DFT results

Formula & System & Theory & Remark & Ionization energy [eV] \\
\hline
WMo$_2$Se$_4$Te$_2$ & ultrathin sheet & MS0 & doubtful & 5.51 \\